First-principles data

| Formula | System | Method | Remark | Result |
|---|---|---|---|---|
| N2H4* → 2 NH2* on Cp-precovered Mo(110) (2.3 Cp/nm²) | simulation cell of 1.75 nm² in the surface plane | rev-vdW-DF2 | this method missed its lab check on clean surfaces' barriers | forward barrier E_a,fwd, referenced to the adsorbed reactant 0.21 eV; reverse activation energy relative to the separately adsorbed products 3.05 eV |
| *RuOF → *RuF + *O on Ru(0001) predosed with nitrogen to 5.9 atoms nm⁻² | simulation cell of 1.02 nm² in the surface plane | RPBE//rev-vdW-DF2 | - | forward barrier E_a,fwd, referenced to the adsorbed reactant 0.24 eV; reverse activation energy relative to the separately adsorbed products 0.64 eV; transition-state energy relative to that on the clean surface, both referenced to the gas phase 0.99 eV |